Calculated properties

According to HSE06 on r2SCAN+rVV10 geometries, rock salt GaN with Sr on 4.17% of the cation sites and Ti on 4.17% of the cation sites (stress-free, one quasi-random Ga44Sr2Ti2N48 cell) (remark: the same calculation in r2SCAN+rVV10 missed its lab check) has an E − E_wz of 848.9 meV per formula unit. At the r2SCAN+rVV10 level, the etch step (*N)SiF3 + HF(g) + H2O(g) → *NH + H2O(g) + SiF4(g) (HF breaking the last Si-N back bond, with H2O as the proton's relay; once the site has reacted with 2 HF; the site also has a dative bond to *NH2) on β-Si3N4(10-10) (NH2: 4.5 nm⁻², NH: 4.5 nm⁻²) (periodic slab with a lateral area of 1.32 nm²) shows a new N-H bond length in the product of 1.02 angstrom. According to ωB97M-V//r2SCAN+rVV10, the etch step (*Ge)(*GeH)2GeBr + Br2(g) → (*GeH)2GeBr2 + *GeBr (Br2 breaking the Ge-Ge back bond) on Ge(110), with one H on each top Ge atom (1.36 nm² cell) (remark: not checked against measurements) has a reactant adsorption energy before reaction (negative means binding) of -0.27 eV and a product energy with respect to the separated reactants of -1.30 eV. At the r2SCAN molecular dynamics level, the Si primary knock-on atom (PKA) in disilicon dinitride oxide (sinoite-type lattice with c < b < a, bonded to 3 N, 1 O, 200-atom cell at 0 K, recoil direction about 3° from [010] and 31° from a bond to a neighbour, its line 0.9 Å off the N atom 1.5 Å ahead) shows a peak kinetic energy of any non-PKA atom (42.8 eV recoil) of 10.0 eV, a peak kinetic energy of any non-PKA atom (46.9 eV recoil) of 10.7 eV and a peak kinetic energy of any non-PKA atom (51.4 eV recoil) of 11.4 eV. At the DD-PBE0 on HSE06 geometries level, the Se–As complex (Se_Si–As_Si) in diamond cubic silicon (charge 0, spin 1/2, about C3v symmetry, nucleus: Si with 4 Si at 2.36 Å, 3.68 Å from the atom with the most spin, mean of 6 alike) (remark: probably depends on the cell's size; the isotropic part lacks core polarization) shows a ²⁹Si isotropic hf coupling (A_xx + A_yy + A_zz)/3 of -13.8 MHz and an A_dip(²⁹Si) (A∥ = A_iso + 2A_dip) of -0.65 MHz. At the RPBE//rev-vdW-DF2 level, the reaction AlH(Cp)* → Al(Cp)* + H* on Al-terminated NiAl(100) (remark: this method puts whole depositions too far uphill; an adsorbate's ring lies on the surface, and has nearly left its metal) shows a reaction energy at infinite separation of the adsorbed species of 0.00 eV. At the HSE06 level, Co on Sn's site in rutile SnO2 (P42/mnm) (charge +1, spin 1, about C2v symmetry, nucleus: Sn with 6 O at 2.05 to 2.11 Å, 3.7 Å from the atom with the most spin, mean of 4 alike) (remark: the ground state is unsure) shows a Voronoi atomic spin population ρ of 0.000 electrons and a d-projected spin magnetization within the atom's PAW sphere of -0.001 electrons. According to DD-PBE0 on HSE06 geometries, the Sc–Ca complex (Sc_Al–Ca_Al) in wurtzite aluminum nitride (P63mc) (defect charge +1, total spin 1, approximate point group Cs) has a net spin magnetization summed over all Al sites of -0.01 electrons, a net spin magnetization summed over all Ca sites of 0.10 electrons, a net spin magnetization summed over all N sites of 1.91 electrons and a net spin magnetization summed over all Sc sites of 0.00 electrons. At the r2SCAN on HSE06 geometries level, Ge on Y's site next to a vacancy of Y in cubic Y2O3 (Ia-3) (charge -1, spin 1/2, on the Y site with 6 O at a mean 2.28 Å and the Y site with 6 O at a mean 2.28 Å, about C1 symmetry, nucleus: O with 4 Y at 2.20 to 2.33 Å, 2.89 Å from the atom with the most spin) (remark: this charge is never the stable one; in a test radical the isotropic part was over 25% off the all-electron value) shows an isotropic ¹⁷O HFCC of -9.00 MHz and a uniaxial hyperfine constant b of the oxygen-17 nucleus (A∥ = a + 2b) of -6.45 MHz. At the HSE06 on r2SCAN+rVV10 geometries level, Hf0.5Zr0.5O2:Gd (Pca2₁, 12.5% cation-site substitution, 3.12% of O sites vacant for charge balance) ((001) film, 0% biaxial strain, one Hf14Zr14Gd4O62 SQS, lowest-barrier unconstrained switching path found, 32 f.u.) (remark: not checked against measurements) shows a ferroelectric switching energy barrier of 68.2 meV per formula unit. According to r2SCAN, a Ga atom (bonded to 5 O at 1.84 to 2.27 Å) in amorphous In-Ga-Zn oxide (In:Ga:Zn = 2:3:1) (defect-free, quenched sample 8) (remark: such values missed their lab check; a learned potential made the glass) has a NQCC C_Q for Ga-71 of 17.5 MHz and an asymmetry parameter of the nuclear quadrupole interaction of 0.29. At the HSE06 level, a W-on-Ga substitution (W_Ga) in zinc-blende gallium(III) arsenide (F-43m) (charge 0, spin 1/2, about D2d symmetry, nucleus: As with 4 Ga at 2.45 to 2.46 Å, 6.17 Å from the atom with the most spin, mean of 4 alike) (remark: the ground state is unsure) shows a C_Q(⁷⁵As) of 5.65 MHz, a nuclear quadrupole coupling asymmetry η of 0.09, a Voronoi atomic spin population ρ of 0.004 electrons and a p-projected spin magnetization within the atom's PAW sphere of 0.002 electrons. At the ωB97M-V with measured sublimation enthalpies level, the process that consumes W(CO)6(g) and 6 CH3OH(g) and evolves 12 HCHO(g) per atom of solid tungsten deposited (remark: this method missed its lab check) shows a reaction enthalpy at 298 K of 8.13 eV. At the PBE0-D4//rev-vdW-DF2 level, solid C8H24B2N2 (SMILES CC(C)(C)[NH+]1[BH2-][NH+](C(C)(C)C)[BH2-]1) (molecular crystal, orthorhombic, Pbca, Z = 4) (remark: the same calculation in rev-vdW-DF2 missed its lab check on differences between like compounds; melting and decomposition are ignored) shows a log10 of the vapor pressure in Pa at 25 °C of 2.1, a log10 of the vapor pressure in Pa at 50 °C of 3.1, a log10 of the vapor pressure in Pa at 100 °C of 4.8, a log10 of the vapor pressure in Pa at 150 °C of 6.0 and a sublimation point at 1 Torr of 299 K. At the harmonic transition-state theory on optB88-vdW//rev-vdW-DF2 level, the reaction HCHO* → HCO* + H* on Mo(110) precovered with 2.3 (EtCp) per nm² (1.75 nm² cell) (remark: the same calculation in rev-vdW-DF2 missed its lab check on clean surfaces' barriers) shows a log10 of the rate constant of the forward reaction in s⁻¹ at 200 °C of 6.8, a log10 of the rate constant of the forward reaction in s⁻¹ at 300 °C of 7.9, a log10 of the rate constant of the forward reaction in s⁻¹ at 400 °C of 8.7 and a log10 of the reverse rate constant in s⁻¹ at 300 °C, per site at unit coverages of 4.2. At the r2SCAN level, hexagonal GaN (P63mc) with As substituting for 6.25% of the N atoms (2.7×10²¹ cm⁻³) (neutral dopants arranged periodically, fixed undoped r2SCAN cell, without spin-orbit interaction) (remark: not checked against measurements; the valence band edge is ill-defined) shows a theoretical mean energy of the lowest impurity band in the gap above the valence band edge of 0.19 eV, a theoretical lowest in-gap impurity band, lower edge relative to the valence band maximum of -0.11 eV, a theoretical upper edge of the lowest in-gap impurity band above the VBM of 1.18 eV, a filling of the lowest impurity band in the gap of 100 %, a share on As of the lowest impurity band in the gap of 26 % and a percentage of the lowest in-gap impurity band on the neighbors of As of 20 %. At the PBEsol level, a (110) superlattice of perovskite SrTiO3 and SrHfO3 (2 and 2 cation planes in turn, stress-free, space group Pc, pseudocubic axes a ≤ b) (remark: not checked against measurements; omits the quantum motion that keeps real SrTiO3 non-polar) shows an average a-axis polar displacement of titanium atoms of 0.006 angstrom, an average polar displacement of Ti along b of 0.006 angstrom and a site-averaged Ti polar displacement δ_c of 0.150 angstrom. At the LAK on r2SCAN geometries level, an O atom (bonded to 4 In; 3.68 Å from the defect) at an O vacancy holding two H (charge +2; as one H on metal and a hydroxyl; the missing O was bonded to 3 In; nearest metals In at 1.9 Å, In at 2.3 Å, In at 2.7 Å, Zn at 3.3 Å and Zn at 3.4 Å) in non-crystalline In-Zn oxide of metal composition In:Zn = 1:1 (remark: such values missed their lab check; a learned potential made the glass; includes a lasting rearrangement of the glass; the sign means little, as η is near 1) shows an electric quadrupole coupling constant C_Q of the O-17 nucleus of 0.72 MHz. According to PBE0-D3(BJ)//ωB97X-D3(BJ), the gas-phase dissociative electron attachment e⁻ + La(SiMe3)Cl2 → La(SiMe3)Cl⁻ + Cl (remark: not checked against measurements) has a thermodynamic threshold (T = 0 K) of 4.28 eV. According to r2SCAN+rVV10//rev-vdW-DF2, AlCl3(ads) on θ-CuAl2(001) (Al-term., 6.8 I/nm² preadsorbed) (simulation cell of 1.46 nm² in the surface plane) (remark: the same calculation in rev-vdW-DF2 missed its lab check on clean surfaces; the surface itself rearranges; it binds differently on the clean surface) has a ΔΔE_ads vs. clean surface (positive = weaker binding) of 0.97 eV. According to DD-PBE0 on HSE06 geometries, the N–Al complex (N_O–Al_Zr) in monoclinic zirconium oxide (P21/c) (charge +3, spin 1/2, on the O site with 3 Zr at a mean 2.09 Å, about C1 symmetry, nucleus: Zr with 7 O at 2.07 to 2.31 Å, 3.23 Å from the atom with the most spin) has a ⁹¹Zr quadrupole coupling constant C_Q of -45.1 MHz and a Voronoi atomic spin population ρ of 0.012 electrons. According to RPBE//rev-vdW-DF2, the reaction Al(C2H5)(CH3)* → Al(C2H5)* + CH3* on Al-terminated D023-ZrAl3(110) (remark: the top lies below the separated reactants or products) has an activation energy (E_a) relative to the adsorbed reactant state of -0.02 eV. According to HSE06 on r2SCAN+rVV10 geometries, 6-layer MoS2 in AbA BcB AbA CaC BcB CaC stacking (stacking notation starts at the bottom, capitals mark anions) (remark: not checked against measurements) has an atom-averaged electrostatic potential of layer 2 minus that of layer 1 (counting from the bottom) of -42.2 mV, an atom-averaged electrostatic potential of layer 3 minus that of layer 2 (counting from the bottom) of 50.8 mV, an atom-averaged electrostatic potential of layer 4 minus that of layer 3 (counting from the bottom) of 51.8 mV, an atom-averaged electrostatic potential of layer 5 minus that of layer 4 (counting from the bottom) of 50.6 mV and an atom-averaged electrostatic potential of layer 6 minus that of layer 5 (counting from the bottom) of -56.0 mV. At the r2SCAN+rVV10 level, the reaction Ti-O + H2 → Ti-H + H-O of one molecule with one Ti-O bond in amorphous SrTiO3 (at one 1.74 Å bond picked as typical, with the attacked Ti bonded to 5 O, and the leaving O to 1 Ti and 3 Sr at angles of 111°, 127° and 142° to the bond) (remark: not checked against measurements; a learned potential made the glass; other bonds change too; the search is unsure in glasses with a metal) shows an energy of the molecular precursor state relative to the gas-phase molecule plus the empty glass of 0.53 eV.